{"formula": "NiRhCaGe2", "sg": "I-4m2", "case": "at the lattice parameters of CaRhNiSi2", "xc": "r²SCAN", "mean distance to the nearest neighbour [Å]": 2.505, "mean distance from the Ge site to its 5 nearest neighbours [Å]": 2.380}
{"formula": "In2La4CaSrN2", "sg": "I4/mmm", "case": "+3.6% uniaxial deformation along [110], cell otherwise fixed", "xc": "r²SCAN", "mean distance to the nearest neighbour [Å]": 2.776, "shortest distance from Ca to its first shell of neighbours [Å]": 2.481, "longest distance from Ca to its first shell of neighbours [Å]": 2.481}
{"formula": "Ag4SiGeSe6", "sg": "Cm", "case": "at the lattice parameters of Ag4SiGeS6", "xc": "r²SCAN", "mean distance to the nearest neighbour [Å]": 2.343, "mean distance from the Se site to its first shell of neighbours [Å]": 2.380}
{"formula": "boron monoselenide (BSe)", "sg": "R-3m", "case": "(0001) biaxial strain, ε∥ = +1.6%, ε⊥ = 0", "xc": "r2SCAN+D3(BJ)", "mean distance to the nearest neighbour [Å]": 1.896, "shortest distance from B to its first shell of neighbours [Å]": 1.679, "longest distance from B to its first shell of neighbours [Å]": 1.679}